compound  space group  case  theory  remark  result
Pt2Au4GaSn5  P1  dopants on nearby sites  r²SCAN  -  shortest distance between the two Ga atoms 3.763 Å
Mg3Gd  Fm-3m  -  MACE-MPA-0 (machine-learned potential)  not the ground state  formation energy -0.07 eV per atom
Y2Cr2CSi2  C2/m  Ge substituting for Si, 1 in 8  PBEsol  -  substitution energy 0.12 eV
ScCoPdZn  F-43m  neutral O interstitial, 32-atom cell  HSE06  -  density of states within about 0.4 eV of the Fermi level 0.280 states/eV per atom